tetragonal Co2CaBaO5 (space group P4/nbm)
functional: r2SCAN+U+rVV10
formation energy per atom: -2.11 eV/atom

Mg3Zr2N3 (space group I4/mmm)
functional: r²SCAN
formation energy per atom: -1.18 eV/atom

cubic BeCuP (space group F-43m)
functional: r²SCAN
volume: 12.6 Å³ per atom

AgBaSmSe3 (space group Cmcm)
functional: GGA-PBE
mass per unit volume: 6.21 g/cm³